{"formula": "Ca5Ba", "sg": "C2/m, #12", "case": "(010) face, 12.0 Å film", "xc": "PBE+D4", "density of states within about 0.2 eV of the Fermi energy [states/eV per atom]": 1.325}
{"formula": "GaAl3O6", "sg": "R3", "case": "neutral Ga vacancy, 40-atom cell", "xc": "PBE+D4", "net spin magnetic moment per cell [μ_B]": 3, "largest atomic spin magnetic moment [μ_B]": 0.395}
{"formula": "carbon (C)", "sg": "Fd-3m, #227", "case": "(111) face, 12.3 Å film, hydrogen-capped", "xc": "PET-OMAD-S (machine-learned potential)", "surface formation energy with respect to the bulk and H2 molecules [J/m²]": -0.911}
{"formula": "ZrHfCN", "sg": "P4/mmm, #123", "case": "(110) face, 6.9 Å film", "xc": "GGA-PBE", "work function [eV]": 2.89}